monoclinic HfO$_2$ (space group P2$_1$/c, monoclinic), substitutional In impurity at the Hf site next to a substitutional Zr impurity at the Hf site ($\mathrm{In_{Hf}}$–$\mathrm{Zr_{Hf}}$), charge 0, spin 1/2, about C1 symmetry, nucleus: Hf with 7 O at 2.07 to 2.18 Å, 2.07 Å from the atom with the most spin / DFT-HSE06 (remark: the isotropic part lacks core polarization) / principal ¹⁷⁷Hf hyperfine value (smallest in size) -20.7 MHz / principal ¹⁷⁷Hf hyperfine value (middle in size) -22.6 MHz / principal ¹⁷⁷Hf hyperfine value (largest in size) -23.3 MHz